Calculated properties

Task: estimate the optB88-vdW//rev-vdW-DF2 result for the surface reaction Si₂H₆(a) → 2 SiH₃(a) on Si-terminated NiSi₂ (111) precovered with 15.6 Ni per square nanometre (simulation cell of 1.15 nm² in the surface plane) (remark: the same calculation in rev-vdW-DF2 missed its lab check on clean surfaces' barriers; the surface itself rearranges).
Answer: reverse reaction barrier with respect to separately adsorbed products 1.32 eV and TS energy vs. gas-phase reactant -1.74 eV

Task: estimate the LAK on r2SCAN geometries result for an O atom (bonded to 1 Ga and 3 Zn; 3.58 Å from the defect) at interstitial H (charge -1; as a hydroxyl; nearest metals Zn at 2.3 Å, Zn at 2.4 Å, Zn at 2.5 Å, Ga at 2.5 Å and Zn at 2.7 Å) in amorphous oxide of Ga and Zn in the atomic ratio 1:5 (remark: such values missed their lab check; a learned potential made the glass; metals trap two of the electrons, and in HSE06 such forms are almost never as stable as charge +1; includes a lasting rearrangement of the glass).
Answer: C_Q(¹⁷O) 3.43 MHz

Task: estimate the r2SCAN result for a Zn atom (bonded to 4 O and 1 H; to 4 O without the defect; 1.94 Å from the defect) at an O vacancy with one H 3.9 Å away (charge -1; as H on metal; the missing O was bonded to 1 In and 2 Ga; the metals nearest to the vacant site are In at 1.4 Å, Ga at 1.7 Å, Zn at 2.2 Å, Ga at 2.8 Å and Zn at 3.6 Å) in a-InGaZnO (In:Ga:Zn = 1:2:1) (remark: not checked against measurements; a learned potential made the glass; metals trap two of the electrons, and in HSE06 such forms are almost never as stable as charge +1; without the cell's charged background, about 0.2 eV higher per unit of positive charge; with the core hole its sign may differ).
Answer: Zn 1s BE shift (initial state only) vs. mean Zn BE of the defect-free film 0.29 eV and initial-state chemical shift of the Zn 1s XPS binding energy from the same atom's defect-free value 0.07 eV

Task: estimate the RPBE-D3//r2SCAN+rVV10 result for HNMe2 adsorbed on GaAs(100)-(2×2), ending in As dimers with one H each (intact molecule, surface coverage 0.78 nm^-2) (remark: not checked against measurements).
Answer: adsorption energy (negative if bound) -0.46 eV

Q: What does r2SCAN give for the V_O–Al_La complex in hexagonal lanthanum oxide (charge +2, at a 6-fold site of O, 4-fold site of O and a 4-fold site of O, C1 symmetry, local vibrational mode: the 2nd highest of 4, mainly a stretch of O-Al) (remark: its lab check passed, but had no case like this)?
A: The harmonic wavenumber shift Δν for ¹⁸O-for-¹⁶O substitution at one oxygen atom 1.80 Å from the defect's aluminum is -19.0 cm^-1.

Task: estimate the TASK result for In-for-Si substitution near the HfO₂/Si(001) interface (3.0 Å below the upper HfO₂/Si(001) interface (interface 1), in the Si) (remark: one site in one model; one charge is only metastable; the same calculation in HSE06 missed its lab check).
Answer: thermodynamic transition level ε(+1/0) relative to the Si valence band maximum -0.05 eV

Q: What does r2SCAN ΔSCF give for a Ga atom (neighbours O at 1.82, 1.83 and 1.86 Å; H at 1.60 Å; nearest metal Ga at 2.95 Å; 1.6 Å from the defect) at an O vacancy holding two H (charge 0; as two H on metals; the missing O was bonded to 2 Ga and 1 Zn; nearest metals Ga at 1.7 Å, Ga at 1.9 Å, Zn at 2.0 Å, Zn at 3.0 Å and Ga at 3.1 Å) in amorphous Ga-Zn oxide (Ga:Zn = 2:1) (remark: not checked against measurements; a learned potential made the glass)?
A: The XPS chemical shift ΔEb of the Ga 2p level relative to its mean in the defect-free film is -0.07 eV.

Task: estimate the DD-PBE0 on r2SCAN geometries result for a single Cr atom inserted into an amorphous SiCN:H network with 39 at.% H (q = +1, EF = Eg/2 above the VBM, average of the lowest-energy sites of all cells) (remark: not checked against measurements; the glass is a bond-switching model).
Answer: E_sol vs. isolated Cr atom -1.17 eV

Q: What does r2SCAN give for an O atom (bonded to 2 In and 1 Zn; 2.99 Å from the defect) at an O vacancy with one H 4.0 Å away (charge -1; as H on metal; the missing O was bonded to 2 In and 2 Zn; the metals nearest to the vacant site are Ga at 1.6 Å, In at 1.6 Å, Zn at 2.1 Å, Ga at 3.2 Å and Zn at 3.4 Å) in amorphous In-Ga-Zn oxide (In:Ga:Zn = 3:1:1) (remark: such values missed their lab check; a learned potential made the glass; it may ionize in a larger cell; metals trap two of the electrons, and in HSE06 such forms are almost never as stable as charge +1; the sign means little, as η is near 1)?
A: The C_Q(¹⁷O) is -3.23 MHz and the quadrupolar asymmetry is 0.97.

Task: estimate the DD-PBE0 on HSE06 geometries result for the Zn_Al–C_Al complex in corundum (alumina) (charge +3, spin 3/2, about C3 symmetry, nucleus: Al with 6 O at 1.84 to 2.00 Å, 1.86 Å from the atom with the most spin, mean of 3 alike) (remark: a state with opposed spins is lower; the ground state is unsure).
Answer: e²qQ/h of ²⁷Al 2.14 MHz and net unpaired spin inside the atomic Voronoi polyhedron -0.005 electrons

Task: estimate the r2SCAN result for substitutional arsenic on the silicon site in the vicinity of the polar-face 4H-SiC/SiO₂ interface (2.5 Å into the amorphous SiO2 from interface 2, the C face, (000-1), of 4H-SiC against SiO2, at a site bonded to 1 C + 3 O) (remark: one site in one model; the same calculation in HSE06 missed its lab check).
Answer: (0/-1) charge transition level above the VBM of 4H-SiC 1.88 eV

Task: estimate the r2SCAN+rVV10 result for the reaction GeCl3* + H* → GeCl2* + HCl(g) (elimination from an adsorbed fragment; the group's Cl leaves with the other site's H) at neighbouring atoms of two dimers in one row (Ge-GeCl3 and Ge-H) on otherwise H-covered Si(001)-2×1 (2.36 nm² cell) (remark: not checked against measurements).
Answer: reaction energy to the separated products, at the best site found 1.42 eV

Q: What does r2SCAN + transition-state theory give for H interstitial in low-density amorphous InGaZnO₄ (5.24 g/cm³) (structure 8, 168 atoms per cell) (remark: a learned potential made the glass; the activation energy is too high, to judge by measurements)?
A: The activation energy of diffusion for the defect in the +1 charge state, 100–400 °C is 1.16 eV and the log10 of the diffusion pre-exponential factor D0 in cm²/s, charge state +1, 100 to 400 °C is -2.8.

Task: estimate the rev-vdW-DF2 result for an ordered monolayer of the carboxylic acid C5H10O2 (R-COOH → RCOO* + H*, R = butyl, H* on a surface anion) on clean (100) facet of MgO (molecules packed at 3.25 per nm², 2 to a cell) (remark: this kind of calculation missed its lab check).
Answer: film thickness from the topmost atom of the uncoated substrate to the topmost atom of the monolayer, ignoring hydrogen 5.5 Å

Task: estimate the result of a mean-field microkinetic model on r2SCAN+rVV10//rev-vdW-DF2 (worse than guessing on published processes) for thermal ALD of CuAl2 on Al/Cu-terminated θ-CuAl2(101) from Cu(hfac)2, then Al(CH3)2Cl, then H2 (doses: 10 Pa for 2 s then 100 Pa for 10 s then 100 Pa for 10 s, with 5 s purges, hfac: hexafluoroacetylacetonate) (remark: this model missed its lab check; the precursor already loosens a ligand as it lands; the model has no sink for the precursor's carbon, so any that stays limits growth; some by-products' volatility is assumed; saturation is unsure, as dense layers rebuild the surface; no growth of CuAl2, with solid AlF3 favoured; that may be false, as this functional puts deposition too far uphill).
Answer: net number of Al atoms deposited per unit area per cycle at 100 °C 0.00 atoms/nm² and net number of Cu atoms deposited per unit area per cycle at 100 °C 0.00 atoms/nm²

Task: estimate the HSE06 on r2SCAN geometries result for 4H-SiC:V (P63mc, [V] = 1.3×10²¹ cm⁻³, 2.78% of Si sites) (periodic neutral impurity centers of C1h symmetry, pseudo-cubic site with a first shell of 4 C, pristine r2SCAN lattice vectors, non-SOC calculation) (remark: not checked against measurements; another form is close in energy, and other methods may prefer it).
Answer: computed centroid of the second-lowest majority-spin impurity band in the band gap, measured from the valence band maximum 2.86 eV, computed E − EV at the bottom of the second-lowest majority-spin in-gap impurity band 2.75 eV, computed E_top of the second-lowest majority-spin gap impurity band, referenced to EV 2.94 eV, electron occupancy of the next-to-lowest majority-spin impurity band in the gap 0.0 %, second-lowest majority-spin in-gap impurity-band weight on V 74 % and percentage of the second-lowest-energy majority-spin dopant-induced gap band residing on atoms next to vanadium 4 %

Q: What does r2SCAN+rVV10//rev-vdW-DF2 give for AlH₂(Me-amd) adsorbed on the Cu(111) surface (Me-amd: N,N'-dimethylacetamidinate) (remark: the same calculation in rev-vdW-DF2 missed its lab check on binding energies; some starts fell apart, so it may be short-lived)?
A: The ΔG_ads (harmonic approximation, 200 °C, 10 Pa) is -0.19 eV, the ΔG_ads (harmonic approximation, 300 °C, 10 Pa) is 0.12 eV and the ΔG_ads (harmonic approximation, 400 °C, 10 Pa) is 0.43 eV.

Task: estimate the HSE06 result for an O vacancy with added 2 Cl near the interface of SiO2 on Si(001) (model 2) (z = 0.8 Å into Si, with z = 0 at interface 1) (remark: one site in one model; includes a wider rearrangement of the stack; not checked against measurements).
Answer: E_bind(2 Cl) referenced to free atoms, positive for binding, q = 0 for both initial and final states 5.18 eV, dissociation energy into 2 free Cl atoms, Fermi level at the VBM of Si 5.18 eV, binding energy relative to 2 free Cl atoms (positive if bound), Fermi level at mid-gap of Si 5.18 eV and energy released on binding 2 free Cl atoms, EF = E_CBM of Si 5.18 eV

Task: estimate the rev-vdW-DF2 on r2SCAN+rVV10 geometries result for one Ne atom in non-crystalline SnO₂ (lowest-energy site in one cell, centered 2.35 Å from the nearest atom of the pristine glass, shortest contact Ne–O 2.45 Å) (remark: not checked against measurements; a learned potential made the glass).
Answer: ΔE_sol (free gas → dissolved state, negative if exothermic) 0.71 eV

Q: What does harmonic transition-state theory on RPBE//rev-vdW-DF2 give for the reaction HCOOH* → CHOH* + O* on Rh(111) precovered with 3.0 CH2CHCH2 per nm² (1.01 nm² cell) (remark: the reactant is unbound in this method, so this means little)?
A: The lg(k_fwd/s⁻¹) at 200 °C is -0.9, the lg(k_fwd/s⁻¹) at 300 °C is 1.4 and the lg(k_fwd/s⁻¹) at 400 °C is 3.0.

Q: What does r2SCAN-D4//ωB97X-D3(BJ) give for the gas-phase abstraction pathway from Pt(CH₃)₂(CO)₂ + NH₂ to Pt(CH₂)(CH₃)(CO)₂ + NH₃ (remark: the same calculation in ωB97M-V missed its lab check on activation energies)?
A: The enthalpic barrier at 298 K from infinitely separated reactants along the doublet reaction path is 6.4 kJ mol⁻¹.

Task: estimate the PBEsol result for the band of the Ge-S stretch of SH bonded to Ge and Hf (one mode per cell) at the reacting site after the step S-H* + HfCl4 → S-HfCl3* + HCl on Ge(100)-(2×1) surface made up of H–Ge–Ge–SH dimers with all SH groups on one side of the row (lateral cell size 1.3 nm²) (remark: not checked against measurements; the product may have lower forms).
Answer: integrated IR absorption intensity per cell, polarised along the surface normal 0.5 km/mol

Q: What does PBEsol give for wurtzite ZnS with Mg on 4.17% of the cation sites (stress-free, one quasi-random Zn46Mg2S48 cell) (remark: not checked against measurements)?
A: The longitudinal sound velocity v33^D is 5.97 km/s.

Q: What does DD-PBE0 on HSE06 geometries give for the Ta_Hf–Al_Hf complex in polar orthorhombic hafnium oxide (Pca2₁, No. 29) (charge -1, spin 1/2, about C1 symmetry, nucleus: Hf with 7 O at 2.02 to 2.28 Å, 3.42 Å from the atom with the most spin) (remark: hardly checked against measurements for such a metal; the electron may be partly the host's own; the isotropic part lacks core polarization)?
A: The isotropic hyperfine coupling constant of ¹⁷⁷Hf is 13.1 MHz and the dipolar ¹⁷⁷Hf hyperfine coupling constant T (A∥ = a_iso + 2T) is 0.37 MHz.